With r2SCAN+rVV10, we obtain for W(NtBu)2(NMe2)2 adsorbed on α-cristobalite SiO2(101) with 4.9 F per nm² (adsorbed without dissociation, 0.61/nm²) a surface distortion energy of 0.01 eV, an adsorbate distortion energy of 0.01 eV, an interaction energy between the distorted adsorbate and distorted surface of -0.70 eV and a nonlocal dispersion contribution to the adsorption energy of -0.53 eV.